Computed values

Calculations on a Pb_{Cl}⁰ center in PbRbSbCl6 (#149) (relative to the pure elements, supercell of 27 atoms) with DFT-PBEsol yield a defect formation enthalpy ΔH_f of 2.63 eV.

With r²SCAN+SOC, we obtain for Al3Ag8 (#12) a density of states within about 0.4 eV of the Fermi energy of 0.255 states/eV per atom.